DFT results

crystal & symmetry & system & functional & remark & result & experimental value \\
\hline
trigonal InGaPAs & P3m1 & (11$\bar{2}$0) facet, 8.3-Å-thick slab & HSE06@PBE & - & calculated energy gap 1.97 eV & - \\
CuCoAl2 & P4/mmm & - & MACE-MPA-0 (machine-learned potential) & - & E$_{form}$ -0.42 eV/atom & - \\
Sn3PtTe8 & P-3m1 & (10-10) surface, 7.4 Å film & DFT-PBEsol & doubtful: it includes the strain energy of another functional's geometry & surface energy per unit area 0.39 J/m^2 & - \\
akimotoite (MgSiO3) & R-3 & - & HSE06@PBE & - & calculated energy gap 7.69 eV & MgSiO3 (enstatite, Pbca): band gap 8.8 eV (300 K, normal-incidence specular reflectance) \\
hexagonal TaNbC$_{2}$ & P$\bar{6}$m2 & - & PET-OMat-S (machine-learned potential) & - & mean atomic volume 11.7 Å³/atom & - \\
orthorhombic TiNiSi & Pnma & (001) facet, 7.0-Å-thick slab & DFT-PBE & - & mean nearest-neighbour distance 2.395 Å; geometric slab thickness excluding atomic radii 5.702 Å; smallest interatomic separation 2.277 Å & - \\
GeSe & - & 2D sheet & DFT-r2SCAN & - & EA 3.35 eV & - \\
cubic Mo$_{6}$IrPt & Pm$\bar{3}$ & silver substitutional on platinum, substituted fraction x = 1/4 & DFT-PBEsol & - & substitution energy 1.93 eV & - \\
rhombohedral CuTaO$_{3}$ & R$\bar{3}$c & (11$\bar{2}$0) facet, 10.3-Å-thick slab & DFT-PBEsol & - & mean nearest-neighbour distance 1.892 Å; geometric slab thickness excluding atomic radii 10.31 Å; smallest interatomic separation 1.792 Å & - \\
monoclinic Cd$_{2}$AlGa$_{3}$S$_{8}$ & C2 & - & SevenNet-0 (machine-learned potential) & - & G$_{H}$ 19.09 GPa; aggregate Young's modulus Y (VRH) 48.42 GPa; largest normal-mode wavenumber at the simulation cell's Brillouin-zone center 408.5 cm⁻¹; excess enthalpy over a mechanical mixture of I$\bar{4}$ CdGa$_{2}$S$_{4}$ and I$\bar{4}$ CdAl$_{2}$S$_{4}$ 0.610 meV atom⁻¹; ν (Hill average) 0.268; longitudinal wave speed c$_{L}$ in a polycrystal 4.087 km s⁻¹ & - \\
orthorhombic Co$_{2}$NiSi$_{6}$ & Immm & (100) facet, 7.5-Å-thick slab & DFT-PBE & - & density of states N(E) averaged over approximately E$_{F}$ ± 0.2 eV 0.516 states/eV per atom & - \\
β-Sn3N4 & P63/m & neutral Li interstitial, 28-atom cell, N-rich & DFT-PBE & - & ΔE$_{f}$ -1.11 eV & - \\
orthorhombic WTaSi$_{4}$ & Cmmm & (100) facet, 4.6-Å-thick slab & DFT-PBEsol & - & E$_{vac}$ − E$_{F}$ 4.54 eV & - \\
LaNi$_{2}$Si$_{2}$ & - & (100)-oriented slab, approximately 8 Å thick, indexed in the ordered unit cell, with Ca on the outermost La sites & DFT-PBE & doubtful & density of states N(E) averaged over approximately E$_{F}$ ± 0.2 eV 0.569 states/eV per atom & - \\
zinc-blende SiGe & F$\bar{4}$3m & neutral germanium vacancy, 32-atom supercell, Ge-rich conditions & DFT-r2SCAN & - & ΔE$_{f}$ 4.16 eV & - \\
Sr2LaRuO6 & R-3 & neutral La antisite on the Sr site, 30-atom cell, from the pure elements & DFT-PBEsol & not the ground state & ΔE$_{f}$ -1.71 eV & - \\
orthorhombic Sb$_{2}$S$_{3}$ & Pnma & 2D sheet, 2-layer-thick film & PBE+D3(BJ) & - & cleavage energy E$_{cl}$ 0.59 J/m^2 & - \\
monoclinic Hf$_{3}$Zr$_{2}$N$_{5}$ & C2/m & tantalum substitutional on zirconium, substituted fraction x = 1/6 & DFT-PBE & - & density of states N(E) averaged over approximately E$_{F}$ ± 0.4 eV 0.329 states/eV per atom & - \\
rhombohedral In$_{2}$GaAlN$_{4}$ & R3m & (11$\bar{2}$0) facet, 8.3-Å-thick slab & DFT-PBEsol & - & mean nearest-neighbour distance 1.957 Å; geometric slab thickness excluding atomic radii 7.277 Å; smallest interatomic separation 1.790 Å & - \\
Ga2AsSb & P3m1 & - & DFT-PBE & - & E$_{form}$ -0.21 eV/atom & - \\
hexagonal TiMoS$_{4}$ & P$\bar{6}$m2 & - & DFT (LDA) & doubtful & density of states N(E) averaged over approximately E$_{F}$ ± 0.4 eV 0.232 states/eV per atom & - \\
trigonal MgZnSe$_{2}$ & P3m1 & (11$\bar{2}$0) facet, 4.1-Å-thick slab & DFT-HSE06 & - & calculated energy gap 3.91 eV & - \\
Nb2Cr2CN & P21/m & (010) surface, 6.1 Å film & DFT-HSE06 & doubtful: this k-mesh is coarse for a metal & E$_{vac}$ − E$_{F}$ 3.70 eV & - \\
Sn & P63/mmc & (0001) surface, 3.8 Å film, hydrogen-capped & PBE+D3(BJ) & - & EA 4.35 eV & - \\